Simulation summary

YSeF in R-3m, no. 166 | PBE0@PBE | theoretical direct band gap 5.022 eV
TiTa2C3 in P-3m1, no. 164, on the lattice of ZrTa2C3 | DFT-PBEsol | bulk resistivity × MFP, c direction 9.151 10⁻¹⁶ Ω m²